Calculated properties

hybrid DFT (HSE06) predicts that a Cu-on-Ti substitution (Cu_Ti) in rutile O₂Ti in P4₂/mnm, #136 (remark: this charge state isn't settled) has a Cu–O nearest-neighbour bond length for charge +1 of 1.92 Å and a distance of the Cu atom from the lattice site, charge +1 of 0.20 Å.